Relaxed structures from a DFT study of Zr at the coincidence interface of Rh(111) with O-terminated α-quartz SiO2(0001)

They can include metastable forms and reference structures, such as a clean host or a free molecule. Learned potentials proposed many of the starting structures, and made any amorphous part.

A periodic cell (O48Rh91Si20Zr), relaxed in r2SCAN with the first 25 atoms held:
160
Lattice="9.4058 2.3273 0 -6.7184 6.982 0 1.2485 0.1723 25.9086" pbc="T T T"
Si 6.759 2.801 22.11
Si -1.368 5.138 22.058
Si 3.538 5.823 22.062
Si 2.086 1.313 22.208
O 3.373 4.377 22.746
O -1.417 3.805 22.944
O 6.399 4.162 22.872
O -1.533 6.417 23.088
O -4.511 6.906 23.083
O 6.554 1.607 23.213
O 1.36 2.375 23.244
O 3.611 6.901 23.314
Rh -2.983 6.443 24.559
Rh 3.714 4.147 24.734
Rh -0.254 1.803 24.829
Rh 5.121 1.808 24.815
Rh 1.062 4.144 24.845
Rh 6.403 4.155 24.824
Rh -0.327 6.392 24.82
Rh 5.032 6.444 24.834
Rh 1.053 8.769 24.837
Rh 3.719 8.832 24.817
Rh 2.431 1.874 24.937
Rh -1.655 4.065 24.865
Rh 2.333 6.461 24.858
Rh 2.506 0.869 1.041
Rh 3.824 3.2 1.034
Rh 6.519 3.211 1.037
Rh -0.219 5.517 1.028
Rh 5.141 5.527 1.045
Rh 1.153 7.865 1.045
Rh -0.194 0.853 1.102
Rh -1.564 3.201 1.105
Rh 1.154 3.206 1.11
Rh -2.923 5.523 1.052
Rh 2.477 5.518 1.111
Rh -1.548 7.835 1.114
Rh 3.843 7.856 1.06
Rh 7.854 2.398 3.239
Rh -4.242 4.744 3.24
Rh 3.825 4.727 3.25
Rh -0.211 7.051 3.249
Rh -0.205 2.405 3.265
Rh 2.484 2.404 3.255
Rh 5.174 2.4 3.268
Rh -1.561 4.723 3.277
Rh 1.134 4.74 3.264
Rh 6.513 4.724 3.263
Rh -5.578 7.058 3.252
Rh -2.883 7.057 3.283
Rh 2.478 7.055 3.284
Rh 5.162 3.954 5.449
Rh 1.137 1.631 5.458
Rh 3.82 1.629 5.465
Rh 6.508 1.633 5.452
Rh -2.904 3.949 5.454
Rh -0.208 3.957 5.453
Rh 2.477 3.954 5.46
Rh 7.857 3.953 5.453
Rh -4.243 6.286 5.456
Rh -1.55 6.278 5.462
Rh 1.142 6.291 5.455
Rh 3.819 6.284 5.457
Rh 2.48 8.614 5.456
Rh 2.467 0.844 7.647
Rh -2.893 5.5 7.648
Rh -0.207 5.523 7.62
Rh 5.17 5.517 7.617
Rh 1.14 7.839 7.648
Rh -0.208 0.856 7.65
Rh -1.543 3.17 7.661
Rh 1.129 3.191 7.665
Rh 3.81 3.187 7.657
Rh 6.513 3.177 7.659
Rh 2.47 5.5 7.675
Rh -1.554 7.842 7.659
Rh 3.807 7.829 7.667
Rh 5.143 2.425 9.804
Rh -1.541 4.685 9.842
Rh 3.786 4.731 9.847
Rh 6.505 4.715 9.819
Rh -5.574 7.037 9.837
Rh -2.91 7.045 9.799
Rh -0.211 7.059 9.807
Rh 5.161 7.06 9.798
Rh -0.192 2.4 9.863
Rh 2.455 2.406 9.911
Rh 7.847 2.396 9.883
Rh 1.146 4.736 9.882
Rh 2.479 7.039 9.928
Rh 3.859 1.596 11.912
Rh -2.918 3.961 11.918
Rh 5.19 3.962 11.93
Rh -1.552 6.227 11.897
Rh 1.114 1.554 12.029
Rh 6.471 1.715 11.993
Rh -0.206 3.996 12.016
Rh 7.856 4.018 12.037
Rh 3.834 6.326 12.021
Rh 1.087 6.423 12.045
Rh 2.456 8.598 12.033
Rh -4.193 6.306 12.06
Zr 2.486 3.936 12.495
O 5.4 5.967 13.628
O 4.95 1.45 13.733
O 9.828 2.533 13.706
O 1.044 4.22 13.925
O 3.772 3.72 14.046
O 7.942 4.341 14.016
O 0.312 6.734 14.155
O -3.752 6.191 14.257
Rh -1.73 6.55 14.333
Si 8.98 3.402 14.809
Si -3.65 4.657 14.83
Si 4.397 2.52 14.895
Si 1.063 5.517 14.919
O -2.041 4.725 15.348
O 2.545 6.026 15.308
O 0.73 1.866 15.632
O 5.647 3.061 15.726
O 3.369 1.712 15.841
O 8.2 2.475 15.911
O 4.965 6.497 16.14
O 0.36 5.068 16.305
Si 1.954 1.526 16.618
Si 3.477 6.074 16.624
Si 6.799 2.509 16.709
Si -1.138 4.723 16.756
O -4.9 7.012 17.215
O -0.339 8.012 17.196
O -1.245 3.259 17.369
O 3.436 4.644 17.367
O 3.009 7.203 17.672
O -1.608 5.852 17.818
O 1.914 2.549 17.859
O 6.803 3.47 18.002
Si 3.741 8.475 18.354
Si 2.599 3.846 18.509
Si -0.973 7.218 18.458
Si 7.351 4.866 18.572
O 6.15 5.831 19.003
O 9.277 2.322 19.068
O 1.418 4.735 19.135
O 4.544 1.041 19.18
O 0.208 6.973 19.531
O 4.802 8.008 19.469
O 3.606 3.431 19.691
O -1.068 2.297 19.826
Si 5.7 6.867 20.157
Si 4.362 2.168 20.345
Si 9.108 3.297 20.345
Si 1.039 5.806 20.279
O 5.828 2.62 20.81
O 1.179 1.288 20.88
O -2.447 5.258 20.862
O 2.365 6.313 21.04
O 4.906 6.01 21.246
O 0.099 5.157 21.398
O 3.566 1.63 21.642
O 8.282 2.655 21.567

A periodic cell (O48Rh91Si20Zr), relaxed in r2SCAN with the first 25 atoms held:
160
Lattice="9.4058 2.3273 0 -6.7184 6.982 0 1.2485 0.1723 25.9086" pbc="T T T"
Si 6.759 2.801 22.11
Si -1.368 5.138 22.058
Si 3.538 5.823 22.062
Si 2.086 1.313 22.208
O 3.373 4.377 22.746
O -1.417 3.805 22.944
O 6.399 4.162 22.872
O -1.533 6.417 23.088
O -4.511 6.906 23.083
O 6.554 1.607 23.213
O 1.36 2.375 23.244
O 3.611 6.901 23.314
Rh -2.983 6.443 24.559
Rh 3.714 4.147 24.734
Rh -0.254 1.803 24.829
Rh 5.121 1.808 24.815
Rh 1.062 4.144 24.845
Rh 6.403 4.155 24.824
Rh -0.327 6.392 24.82
Rh 5.032 6.444 24.834
Rh 1.053 8.769 24.837
Rh 3.719 8.832 24.817
Rh 2.431 1.874 24.937
Rh -1.655 4.065 24.865
Rh 2.333 6.461 24.858
Rh 2.504 0.888 1.046
Rh 3.821 3.217 1.032
Rh 6.517 3.228 1.038
Rh -2.927 5.542 1.046
Rh -0.221 5.533 1.029
Rh 5.138 5.541 1.047
Rh 1.151 7.88 1.047
Rh -0.199 0.871 1.106
Rh -1.565 3.218 1.101
Rh 1.154 3.224 1.109
Rh 2.476 5.537 1.113
Rh -1.549 7.857 1.114
Rh 3.84 7.875 1.051
Rh 7.848 2.43 3.241
Rh -4.244 4.776 3.23
Rh -0.215 7.084 3.25
Rh -0.21 2.437 3.266
Rh 2.479 2.436 3.253
Rh 5.169 2.434 3.272
Rh -1.568 4.759 3.265
Rh 1.129 4.772 3.266
Rh 3.822 4.763 3.257
Rh 6.512 4.759 3.267
Rh -5.584 7.089 3.251
Rh -2.89 7.091 3.276
Rh 2.477 7.088 3.285
Rh -2.899 4 5.448
Rh -0.214 4.009 5.445
Rh 2.474 4.001 5.444
Rh -4.247 6.332 5.449
Rh 1.131 1.675 5.462
Rh 3.816 1.673 5.463
Rh 6.502 1.679 5.458
Rh 5.153 4.002 5.458
Rh 7.848 3.996 5.457
Rh -1.56 6.332 5.453
Rh 1.135 6.34 5.457
Rh 3.818 6.341 5.463
Rh 2.474 8.66 5.458
Rh -1.561 3.245 7.638
Rh 1.117 3.247 7.645
Rh 3.811 3.252 7.643
Rh -2.901 5.569 7.648
Rh -0.21 5.582 7.627
Rh 5.164 5.582 7.634
Rh -0.216 0.919 7.654
Rh 2.458 0.915 7.655
Rh 6.508 3.245 7.663
Rh 2.472 5.574 7.662
Rh -1.569 7.899 7.671
Rh 1.135 7.907 7.655
Rh 3.813 7.899 7.661
Rh -0.209 2.458 9.838
Rh 2.423 2.468 9.831
Rh 5.15 2.491 9.809
Rh -1.582 4.781 9.825
Rh 1.125 4.811 9.809
Rh 3.788 4.81 9.835
Rh -0.223 7.137 9.81
Rh 5.147 7.152 9.809
Rh 7.837 2.46 9.89
Rh 6.487 4.772 9.851
Rh 2.473 7.135 9.914
Rh -5.597 7.158 9.892
Rh -2.946 7.174 9.857
Rh -2.885 4.026 11.935
Rh -0.229 4.096 11.919
Rh 2.422 4.117 11.925
Rh -1.593 6.364 11.901
Rh 3.734 1.731 11.954
Rh 6.464 1.715 12.044
Rh 5.144 4.02 11.952
Rh 7.85 4.052 11.99
Rh 1.087 6.402 12.028
Rh 3.855 6.427 12.021
Rh 2.458 8.684 11.985
Rh -4.218 6.428 12.069
Zr 1.031 1.845 13
O 3.992 3.209 13.593
O 5.411 6.004 13.64
O 1.343 3.801 13.828
O 2.987 9.121 13.915
O 5.699 1.339 14.03
O -0.99 1.962 13.995
O 0.576 6.334 14.085
O -3.571 6.237 14.312
Rh -1.454 6.42 14.346
Si 4.678 2.375 14.786
Si -3.564 4.688 14.822
Si 1.318 5.105 14.831
Si 8.991 3.13 14.973
O -1.942 4.587 15.286
O 2.766 5.635 15.309
O 0.962 1.599 15.462
O 3.561 1.636 15.712
O 5.609 3.264 15.773
O 8.124 2.546 16.159
O 0.499 4.725 16.18
O 5.063 6.553 16.154
Si 2.185 1.462 16.541
Si 3.598 6.061 16.631
Si -1.021 4.565 16.675
Si 6.651 2.612 16.831
O -0.507 8.092 17.188
O -1.224 3.126 17.34
O -4.737 7.037 17.291
O 3.014 7.311 17.483
O 2.065 2.641 17.617
O 3.632 4.78 17.599
O -1.426 5.753 17.701
O 6.671 3.503 18.158
Si 3.751 8.495 18.32
Si -0.941 7.139 18.423
Si 2.69 3.829 18.504
Si 7.354 4.887 18.616
O 9.291 2.373 19.012
O 6.223 5.939 18.992
O 1.454 4.625 19.152
O -2.145 7.826 19.257
O 0.325 6.926 19.397
O 4.713 7.96 19.487
O 3.617 3.255 19.667
O -1.048 2.319 19.85
Si 1.067 5.758 20.239
Si 5.683 6.883 20.18
Si 9.121 3.299 20.336
Si 4.392 2.037 20.363
O 5.842 2.547 20.809
O 1.197 1.279 20.864
O -2.494 5.295 20.905
O 2.37 6.286 21.019
O 4.905 5.968 21.227
O 0.065 5.171 21.332
O 8.283 2.653 21.546
O 3.584 1.583 21.676

A periodic cell (O48Rh92Si20Zr), relaxed in r2SCAN with the first 25 atoms held:
161
Lattice="9.4058 2.3273 0 -6.7184 6.982 0 1.2485 0.1723 25.9086" pbc="T T T"
Si 6.759 2.801 22.11
Si -1.368 5.138 22.058
Si 3.538 5.823 22.062
Si 2.086 1.313 22.208
O 3.373 4.377 22.746
O -1.417 3.805 22.944
O 6.399 4.162 22.872
O -1.533 6.417 23.088
O -4.511 6.906 23.083
O 6.554 1.607 23.213
O 1.36 2.375 23.244
O 3.611 6.901 23.314
Rh -2.983 6.443 24.559
Rh 3.714 4.147 24.734
Rh -0.254 1.803 24.829
Rh 5.121 1.808 24.815
Rh 1.062 4.144 24.845
Rh 6.403 4.155 24.824
Rh -0.327 6.392 24.82
Rh 5.032 6.444 24.834
Rh 1.053 8.769 24.837
Rh 3.719 8.832 24.817
Rh 2.431 1.874 24.937
Rh -1.655 4.065 24.865
Rh 2.333 6.461 24.858
Rh 2.52 0.866 1.03
Rh 3.834 3.197 1.024
Rh 6.529 3.212 1.028
Rh -2.912 5.522 1.036
Rh -0.206 5.515 1.021
Rh 5.152 5.528 1.035
Rh 1.165 7.866 1.035
Rh 3.855 7.856 1.044
Rh -0.184 0.853 1.094
Rh -1.55 3.2 1.093
Rh 1.168 3.205 1.099
Rh 2.49 5.516 1.098
Rh -1.533 7.835 1.101
Rh -0.179 2.403 3.25
Rh 2.512 2.398 3.233
Rh 7.878 2.395 3.224
Rh -4.214 4.741 3.213
Rh 1.165 4.737 3.245
Rh 3.854 4.724 3.23
Rh 6.543 4.723 3.241
Rh -0.184 7.049 3.231
Rh -5.557 7.053 3.23
Rh 5.201 2.396 3.253
Rh -1.531 4.726 3.251
Rh -2.86 7.055 3.254
Rh 2.506 7.05 3.261
Rh 1.179 1.616 5.427
Rh 3.861 1.622 5.438
Rh 6.547 1.627 5.43
Rh 2.521 3.948 5.418
Rh -2.864 3.951 5.417
Rh -0.175 3.954 5.421
Rh 5.206 3.951 5.421
Rh 7.895 3.95 5.426
Rh -4.2 6.274 5.424
Rh -1.514 6.277 5.428
Rh 1.179 6.286 5.427
Rh 3.864 6.282 5.424
Rh 2.52 8.606 5.431
Rh -0.165 0.842 7.615
Rh 2.525 0.851 7.622
Rh -1.5 3.172 7.615
Rh 1.178 3.182 7.586
Rh 3.876 3.17 7.62
Rh 6.565 3.169 7.627
Rh -2.847 5.51 7.605
Rh -0.148 5.52 7.602
Rh 2.533 5.507 7.615
Rh 5.225 5.508 7.587
Rh -1.499 7.834 7.633
Rh 1.185 7.835 7.621
Rh 3.864 7.829 7.624
Rh -0.134 2.383 9.748
Rh 1.208 4.719 9.737
Rh 3.906 4.741 9.74
Rh 2.547 2.39 9.78
Rh 5.242 2.41 9.811
Rh 7.928 2.397 9.846
Rh -1.535 4.737 9.767
Rh 6.598 4.721 9.781
Rh -5.525 7.019 9.807
Rh -2.847 7.042 9.797
Rh -0.14 7.036 9.823
Rh 5.223 7.059 9.765
Rh 2.55 7.05 9.863
Rh -0.138 3.953 11.835
Rh 1.229 1.647 11.908
Rh 3.889 1.645 11.898
Rh 6.582 1.615 11.95
Rh 2.568 3.916 11.902
Rh 5.26 3.934 11.911
Rh -2.803 3.954 11.91
Rh 1.205 6.237 11.939
Rh 3.898 6.273 11.938
Rh 7.955 3.993 12.015
Rh -4.207 6.282 12.01
Rh -1.498 6.25 11.979
Rh 2.542 8.628 12.023
O 5.372 5.75 13.571
O 4.381 1.513 13.837
O 1.378 5.462 13.855
O 2.434 8.743 14.041
O -0.892 2.111 14.074
O -4.105 6.032 14.144
Zr 0.913 3.371 14.172
Rh -2.161 6.627 14.424
O 2.854 3.424 14.724
Si 5.449 6.847 14.756
Si 8.94 3.083 14.887
O -0.321 7.32 14.851
Si 4.049 2.443 15.134
Si 0.772 6.231 15.136
O -2.411 4.712 15.407
O 0.951 1.473 15.514
O 5.393 3.121 15.705
O 0.108 4.787 15.811
O 4.526 6.377 15.976
O 8.003 2.81 16.161
O 1.921 6.639 16.16
O 3.501 1.373 16.259
Si -1.312 4.685 16.633
Si 1.979 1.242 16.784
Si 6.53 2.701 16.788
Si 3.236 6.087 16.893
O -1.312 3.263 17.347
O 3.15 4.529 17.305
O -4.997 6.759 17.362
O -0.423 8.228 17.388
O -1.474 5.89 17.675
O 1.719 2.393 17.878
O 6.431 3.713 18.039
O 3.274 6.923 18.263
Si 2.466 3.687 18.515
Si -0.959 7.211 18.49
Si 7.219 4.992 18.585
Si 3.713 8.411 18.664
O 6.123 6.108 18.953
O 9.196 2.34 19.132
O 1.332 4.568 19.218
O -2.195 7.842 19.309
O 0.268 6.894 19.482
O 3.595 3.28 19.576
O 8.215 4.655 19.812
O 4.785 8.241 19.842
Si 1.048 5.741 20.294
Si 5.679 6.965 20.251
Si 4.369 2.096 20.357
Si 9.062 3.383 20.37
O 5.83 2.593 20.798
O 1.142 1.398 20.88
O -2.399 5.283 20.858
O 2.389 6.274 21.002
O 4.929 5.984 21.255
O 0.119 5.174 21.452
O 8.29 2.704 21.598
O 3.565 1.638 21.668

A periodic cell (O48Rh91Si20Zr), relaxed in r2SCAN with the first 25 atoms held:
160
Lattice="9.4058 2.3273 0 -6.7184 6.982 0 1.2485 0.1723 25.9086" pbc="T T T"
Si 6.759 2.801 22.11
Si -1.368 5.138 22.058
Si 3.538 5.823 22.062
Si 2.086 1.313 22.208
O 3.373 4.377 22.746
O -1.417 3.805 22.944
O 6.399 4.162 22.872
O -1.533 6.417 23.088
O -4.511 6.906 23.083
O 6.554 1.607 23.213
O 1.36 2.375 23.244
O 3.611 6.901 23.314
Rh -2.983 6.443 24.559
Rh 3.714 4.147 24.734
Rh -0.254 1.803 24.829
Rh 5.121 1.808 24.815
Rh 1.062 4.144 24.845
Rh 6.403 4.155 24.824
Rh -0.327 6.392 24.82
Rh 5.032 6.444 24.834
Rh 1.053 8.769 24.837
Rh 3.719 8.832 24.817
Rh 2.431 1.874 24.937
Rh -1.655 4.065 24.865
Rh 2.333 6.461 24.858
Rh 2.508 0.878 1.045
Rh 3.826 3.209 1.036
Rh 6.52 3.218 1.038
Rh -2.923 5.533 1.046
Rh -0.217 5.523 1.029
Rh 5.141 5.533 1.045
Rh 1.154 7.87 1.046
Rh -0.193 0.86 1.106
Rh -1.561 3.207 1.103
Rh 1.157 3.214 1.111
Rh 2.479 5.526 1.113
Rh -1.546 7.845 1.117
Rh 3.843 7.865 1.058
Rh 7.857 2.41 3.243
Rh -4.238 4.758 3.232
Rh -0.203 2.42 3.267
Rh 2.488 2.417 3.251
Rh 5.178 2.413 3.274
Rh -1.561 4.742 3.268
Rh 3.83 4.743 3.256
Rh 6.521 4.74 3.262
Rh 1.137 4.754 3.271
Rh -5.576 7.071 3.256
Rh -2.882 7.071 3.281
Rh -0.206 7.065 3.253
Rh 2.483 7.07 3.288
Rh -2.896 3.974 5.443
Rh 1.141 1.651 5.459
Rh 3.826 1.652 5.463
Rh 6.515 1.654 5.46
Rh -0.2 3.981 5.451
Rh 2.487 3.977 5.453
Rh 5.171 3.978 5.453
Rh 7.861 3.975 5.462
Rh -4.239 6.305 5.46
Rh -1.547 6.303 5.457
Rh 1.151 6.313 5.463
Rh 3.828 6.303 5.463
Rh 2.487 8.632 5.469
Rh 2.474 0.88 7.65
Rh -1.539 3.203 7.642
Rh -0.193 5.549 7.632
Rh 5.179 5.548 7.628
Rh -0.204 0.879 7.656
Rh 1.131 3.219 7.651
Rh 3.823 3.216 7.655
Rh 6.519 3.205 7.662
Rh -2.884 5.536 7.655
Rh 2.486 5.542 7.688
Rh -1.546 7.863 7.664
Rh 1.154 7.868 7.659
Rh 3.826 7.867 7.685
Rh -0.219 2.415 9.837
Rh 2.459 2.449 9.802
Rh 5.167 2.444 9.816
Rh -1.536 4.701 9.817
Rh 6.505 4.732 9.842
Rh -2.926 7.122 9.818
Rh -0.19 7.104 9.798
Rh 5.176 7.093 9.816
Rh 7.857 2.414 9.899
Rh 1.15 4.771 9.863
Rh 3.799 4.76 9.852
Rh -5.582 7.077 9.898
Rh 2.481 7.088 9.937
Rh -2.854 3.988 11.94
Rh 5.194 3.991 11.934
Rh -1.575 6.308 11.861
Rh 1.156 1.662 11.961
Rh 3.802 1.669 11.953
Rh 6.475 1.69 12.044
Rh -0.199 4.014 12.006
Rh 7.874 4.011 12.025
Rh 3.868 6.355 12.011
Rh 2.435 4.078 12.065
Rh -4.22 6.34 12.093
Rh 1.078 6.391 12.055
Rh 2.5 8.658 12.069
O 3.962 3.43 13.631
O 5.538 5.877 13.674
O 1.227 3.927 13.768
O 8.097 4.175 13.98
O 2.558 8.709 14.033
O 5.786 1.664 14.183
O 0.313 6.322 14.205
O -3.746 6.112 14.26
Zr -1.71 6.782 14.259
Si 4.64 2.636 14.834
Si 8.926 3.085 14.835
Si 1.213 5.14 14.85
Si -3.596 4.601 14.85
O 2.653 5.71 15.324
O 0.912 1.448 15.376
O -1.996 4.819 15.386
O 3.596 1.501 15.497
O 5.415 3.4 16.017
O 8.038 2.697 16.144
O 0.461 4.691 16.221
O 5.018 6.494 16.164
Si 2.162 1.43 16.372
Si 3.509 6.138 16.63
Si -1.048 4.572 16.736
Si 6.619 2.674 16.869
O -0.538 8.118 17.175
O 2.174 2.714 17.345
O -1.306 3.124 17.34
O -4.625 7.09 17.3
O 3.003 7.457 17.412
O 3.528 4.929 17.677
O -1.405 5.76 17.768
O 6.674 3.471 18.262
Si 3.787 8.576 18.288
Si 2.656 3.807 18.429
Si -0.889 7.154 18.436
Si 7.324 4.888 18.652
O 9.336 2.472 18.974
O 6.195 5.95 19.006
O 1.389 4.489 19.166
O 0.424 6.904 19.338
O -2.075 7.783 19.324
O 4.694 7.978 19.475
O 3.591 3.167 19.554
O -1.052 2.37 19.878
Si 1.077 5.698 20.205
Si 5.667 6.909 20.182
Si 9.118 3.337 20.327
Si 4.39 2.035 20.355
O 5.81 2.597 20.827
O 1.189 1.296 20.876
O -2.507 5.306 20.918
O 2.385 6.218 20.982
O 4.909 5.994 21.246
O 0.052 5.194 21.317
O 8.271 2.649 21.512
O 3.576 1.603 21.674

A slab (O48Rh91Si20Zr), relaxed in r2SCAN with the first 25 atoms held:
160
Lattice="9.4058 2.3273 0 -6.7184 6.982 0 0 0 39.36" pbc="T T F"
Si 6.759 2.801 15.211
Si -1.368 5.138 15.159
Si 3.538 5.823 15.162
Si 2.086 1.313 15.308
O 3.373 4.377 15.846
O -1.417 3.805 16.044
O 6.399 4.162 15.973
O -1.533 6.417 16.189
O -4.511 6.906 16.183
O 1.36 2.375 16.344
O -0.164 8.589 16.314
O 3.611 6.901 16.414
Rh -2.983 6.443 17.659
Rh 3.714 4.147 17.835
Rh -0.254 1.803 17.93
Rh 5.121 1.808 17.916
Rh 1.062 4.144 17.946
Rh 6.403 4.155 17.924
Rh -0.327 6.392 17.92
Rh 5.032 6.444 17.935
Rh -5.687 6.505 17.917
Rh 1.053 8.769 17.938
Rh 2.431 1.874 18.037
Rh -1.655 4.065 17.965
Rh 2.333 6.461 17.959
O -1.011 1.525 6.525
O 3.76 2.567 6.52
O -4.143 4.893 6.538
O 0.378 6.11 6.498
O 3.198 3.739 7.466
O -4.7 6.042 7.514
O -0.067 7.27 7.524
O -1.52 2.646 7.562
Si 0.857 6.036 8.041
Si -0.593 1.415 8.085
Si 4.125 2.56 8.097
Si -3.801 4.828 8.118
O 2.367 6.276 8.489
O 0.895 1.685 8.584
O 5.583 2.908 8.636
O -2.353 5.138 8.699
O 3.455 1.51 9.12
O 8.155 2.642 9.065
O 0.229 5.001 9.104
O 4.897 6.103 9.114
Si 1.969 1.363 9.741
Si 6.69 2.545 9.747
Si 3.394 5.959 9.69
Si -1.219 4.814 9.791
O 3.216 4.478 10.314
O -4.936 6.85 10.318
O -0.27 8.047 10.333
O -1.295 3.297 10.351
O 3.125 7.01 10.89
O 1.784 2.401 10.973
O 6.607 3.579 10.986
O -1.404 5.821 11.043
Si -5.678 6.042 11.51
Si -2.097 2.579 11.568
Si 2.478 3.736 11.559
Si -0.883 7.244 11.598
O -3.242 3.576 12.082
O 1.358 4.683 12.221
O 2.532 9.227 12.166
O -2.122 8.007 12.302
O 3.556 3.379 12.706
O -4.617 5.712 12.67
O 0.304 7.035 12.676
O -1.086 2.245 12.79
Si -3.703 4.544 13.283
Si -0.312 0.956 13.398
Si 4.353 2.174 13.425
Si 1.047 5.783 13.367
O 5.796 2.666 13.923
O 1.147 1.295 13.987
O -2.454 5.268 13.987
O 2.384 6.27 14.119
O 4.922 5.984 14.359
O 0.096 5.16 14.495
O 8.266 2.673 14.641
O 3.553 1.64 14.726
Rh 5.075 3.371 20.045
Rh 7.771 3.383 20.047
Rh 1.029 5.689 20.044
Rh 1.055 1.027 20.12
Rh 3.757 1.039 20.054
Rh -3.013 3.372 20.058
Rh -0.313 3.372 20.121
Rh 2.403 3.377 20.121
Rh -4.314 5.7 20.07
Rh -1.672 5.694 20.059
Rh 3.727 5.688 20.122
Rh -0.295 8.007 20.128
Rh 2.404 8.037 20.059
Rh -1.64 2.571 22.283
Rh 1.047 2.573 22.294
Rh 3.738 2.569 22.259
Rh 6.424 2.573 22.284
Rh 9.103 2.567 22.257
Rh -2.987 4.915 22.251
Rh -0.305 4.896 22.296
Rh 2.389 4.905 22.281
Rh 5.078 4.898 22.266
Rh -4.326 7.225 22.268
Rh -1.629 7.229 22.294
Rh 1.042 7.221 22.275
Rh 3.732 7.224 22.294
Rh -0.3 1.792 24.472
Rh 2.4 1.79 24.477
Rh 5.077 1.793 24.49
Rh -1.65 4.126 24.472
Rh 1.046 4.124 24.479
Rh 3.738 4.116 24.465
Rh 6.415 4.122 24.467
Rh -5.669 6.448 24.468
Rh 5.078 6.449 24.472
Rh -2.984 6.45 24.472
Rh -0.297 6.452 24.487
Rh 2.392 6.454 24.472
Rh 1.042 8.777 24.475
Rh 1.048 1.028 26.665
Rh 3.741 1.02 26.691
Rh -2.989 3.342 26.669
Rh -0.295 3.348 26.684
Rh 5.073 3.344 26.685
Rh 2.378 3.361 26.653
Rh 7.773 3.355 26.655
Rh -4.326 5.676 26.68
Rh -1.637 5.661 26.666
Rh 1.045 5.691 26.675
Rh 3.737 5.674 26.685
Rh -0.301 8.01 26.711
Rh 2.397 8.014 26.665
Rh -1.64 2.586 28.846
Rh 1.052 2.573 28.845
Rh 9.102 2.584 28.837
Rh 2.386 4.899 28.835
Rh 3.736 7.23 28.85
Rh 3.743 2.564 28.895
Rh 6.408 2.571 28.902
Rh -2.98 4.903 28.855
Rh -0.292 4.909 28.858
Rh 5.079 4.879 28.869
Rh -4.311 7.241 28.857
Rh -1.641 7.238 28.932
Rh 1.037 7.246 28.861
Rh -0.336 1.797 31.005
Rh 2.334 1.778 31.018
Rh 1.077 4.077 31.008
Rh -1.615 4.159 31.032
Rh 3.725 4.174 31.019
Rh 6.44 4.186 31.02
Rh -3.114 6.374 31.032
Rh -0.174 6.374 31.033
Rh 5.047 6.416 31.021
Rh -5.668 6.451 31.01
Rh 2.388 6.475 31.016
Rh 1.096 8.765 31.021
Zr 5.073 1.837 31.342
Rh -1.649 6.871 32.938
